r2SCAN+rVV10 gives Ba5Ga4Se10 (Fmm2) a closest Ga–Se contact distance of 2.35 Å and a closest Ba–Se contact distance of 3.14 Å. DFT (r2SCAN) gives Cu6ZnFe2Sn3S12 (I-4) a closest Cu–S contact distance of 2.30 Å, a closest Fe–S contact distance of 2.32 Å, a closest Zn–S contact distance of 2.34 Å and a closest Sn–S contact distance of 2.44 Å. DFT (r2SCAN) gives CuZn2Ga8 (P4/mmm, no. 123) a closest Cu–Ga contact distance of 2.52 Å, a minimum Ga–Ga interatomic distance of 2.82 Å and a closest Zn–Ga contact distance of 2.83 Å. r2SCAN+rVV10 predicts that NaCuTe2Se4 (I-42m, no. 121) has a closest Cu–Se contact distance of 2.40 Å, a closest Te–Se contact distance of 2.73 Å and a closest Na–Se contact distance of 3.07 Å. DFT (r2SCAN) gives Pa2O4S (R-3m, no. 166) a closest Pa–O contact distance of 2.20 Å and a closest O–S contact distance of 3.00 Å. r2SCAN+rVV10 gives KHf2Te4 (C2/m) a closest Hf–Te contact distance of 2.88 Å and a closest K–Te contact distance of 3.46 Å. DFT (r2SCAN) predicts that CaZrO3 (R-3c) has a closest Zr–O contact distance of 2.09 Å and a closest Ca–O contact distance of 2.30 Å. DFT (r2SCAN) predicts that Mn2RuN (R3m, no. 160) has a closest Mn–N contact distance of 2.01 Å and a closest Mn–Ru contact distance of 2.62 Å.